Calculated properties

tantalum iridium germanide (Ta2IrGe2) in P4/mbm, No. 127 was studied in rSCAN, where its electronic density of states near the Fermi level (within about 0.2 eV) equals 0.740 states/eV per atom.